CaAu2Zn9 (I41/amd) was studied in r2SCAN, where its DOS(E_F) equals 0.30 per eV per atom.
Li2BaGeSeS3 (Cm) was studied in r2SCAN shifted to the HSE06 gap, where its long-wavelength limit of the optical refractive index n_∞ equals 2.18, its ion-clamped dielectric constant equals 4.73, its n at 589 nm equals 2.26, its zero-frequency electronic birefringence Δn(0) equals 0.036, its 589 nm birefringence equals 0.044 and its Abbe number V_d equals 18.
Within r2SCAN, monoclinic Ag2CuIn2 (C2/c) is found to have a real part ε_1 of the complex permittivity for 633 nm light of -29 and an ε″(633 nm) of 24.
tetragonal Co9Si2Y (I4_1/amd) was studied in r2SCAN, where its smallest cobalt–cobalt separation d_min equals 2.32 Å, its Co–Si nearest-neighbor distance equals 2.35 Å and its Y–Co nearest-neighbor distance equals 3.04 Å.
monoclinic KNdO12P4 (P2_1) was studied in r2SCAN, where its m_n* at 11° to the bc-plane normal equals 0.56 m0, its effective electron mass in the b direction equals 0.60 m0 and its m_e* (11° from [001]) equals 0.62 m0.
Sr2LaIrO6 (C2/m) was studied in r2SCAN, where its electron effective mass equals 5.60 m0.
Within r2SCAN+rVV10, monoclinic Cs5H6Rb (C2/m) is found to have a ⟨q_Bader⟩(Cs) of 0.76 e, a ⟨q_Bader⟩(Rb) of 0.78 e and a ⟨q_Bader⟩(H) of -0.76 e.
Within r2SCAN, BaAu(HF2)F4 (P-1) is found to have a per-atom electron population of the occupied F(2p) states of 5.6 and a mean energy of the filled fluorine 2p states measured from the valence band edge of -2.41 eV.
tetragonal Mg3NbPd12 (P4/mmm) was studied in r2SCAN, where its CIELAB lightness L* equals 83, its CIE a* equals -1, its yellowness (b*) equals 5 and its CIELAB chroma C* equals 5.
Sc4SBr6 (Pbam) was studied in r2SCAN+rVV10, where its formation energy equals -1.89 eV/atom.
tetragonal Cl7Cu2KRb2 (I4/mmm) was studied in r2SCAN+U+rVV10, where its largest spin magnetic moment in an atom-centered sphere equals 0.47 Bohr magnetons.
half-Heusler BiDyNi was studied in r2SCAN, where its Dy–Ni nearest-neighbor distance equals 2.78 Å and its Ni–Bi nearest-neighbor distance equals 2.78 Å.
tetragonal F6InNaSn (P4_2nm) was studied in r2SCAN, where its magnitude of the In quadrupole coupling constant equals 134 MHz, its frequency of the uppermost In NQR line equals 21.4 MHz, its V_zz(Sn) equals 5.53 ×10²¹ V/m² and its EFG asymmetry parameter η at the Sn site equals 0.89.
tetragonal Ir2Si2Zr (I4/mmm) was studied in r2SCAN, where its reflectivity at 450 nm equals 42 %, its reflectivity at 550 nm equals 49 %, its reflectivity at 633 nm equals 51 % and its reflectivity at 650 nm equals 51 %.
Within r2SCAN+rVV10, Na2HgTe2 (Ibam) is found to have a Hg–Te nearest-neighbor distance of 2.88 Å and a Na–Te nearest-neighbor distance of 3.10 Å.
Within r2SCAN, orthorhombic AgCa2Ni2 (Immm) is found to have a smallest nickel–nickel separation d_min of 2.34 Å, a Ni–Ag nearest-neighbor distance of 2.62 Å and a Ca–Ni nearest-neighbor distance of 2.94 Å.
hexagonal AlN2PZr4 (P-6m2) was studied in r2SCAN, where its ε″ (interband, 0.5 eV) equals 40, its ε″ (interband, 0.75 eV) equals 44, its ε″ (interband, 1 eV) equals 35, its ε″ (interband, 1.25 eV) equals 30, its ε″ (interband, 1.5 eV) equals 26 and its ε″ (interband, 2 eV) equals 21.
SbI2F6 (P-1) was studied in r2SCAN+rVV10, where its per-atom electron population of the occupied F(2p) states equals 5.6 and its mean energy of the filled fluorine 2p states measured from the valence band edge equals -4.14 eV.
orthorhombic InTe3TlYb (Cmcm) was studied in r2SCAN+rVV10, where its formation energy equals -0.88 eV/atom.
Within r2SCAN, tetragonal AlMg2Rh (P4mm) is found to have a CIELAB lightness L* of 80, a CIE a* of -2, a yellowness (b*) of -2 and a CIELAB chroma C* of 3.
Within r2SCAN, monoclinic Ba2Rh2Si (C2/c) is found to have an ε″ (interband, 3 eV) of 12 and an ε″ (interband, 5 eV) of 4.6.
Within r2SCAN, orthorhombic ordered Na0.5Li0.5CeS2 (Imma) is found to have a m*_DOS (electrons) of 0.77 m0, an effective density of states in the conduction band at 300 K of 1.7e+19 cm^-3, a splitting between the lowest CB and the next like-spin CB of 0.00 eV, an absolute energy difference between the majority- and minority-spin conduction band edges of 0.21 eV, a hole DOS mass m_dh of 17 m0 and an effective density of states in the valence band at 300 K of 1.7e+21 cm^-3.
Within GW (G₀W₀@HSE06), AuO (C2/c) is found to have a calculated E_g^dir of 0.91 eV, a quasiparticle weight at the valence band maximum of 0.74 and a Z_CBM of 0.74.
Within HSE06, monoclinic Ba2NpRhS6 (C2/m) is found to have a calculated band gap of 0.99 eV.